Simulation summary

compound  space group  functional  theoretical min. direct gap [eV]
PbP2O6F2  P-3  rev-vdW-DF2  2.618